Simulation summary

Within HSE06, Cu on the Zr site (Cu_Zr) in monoclinic ZrO2 (P2_1/c) (charge +2, spin 3/2, about C1 symmetry, nucleus: Zr with 7 O at 2.04 to 2.36 Å, 2.36 Å from the atom with the most spin) (remark: hardly checked against measurements for such a metal; a lower, rearranged state exists; the ground state is unsure; the isotropic part is numerically unsure by about 3 MHz; the isotropic part lacks core polarization) is found to have an isotropic hyperfine parameter a for zirconium-91 of 6.11 MHz.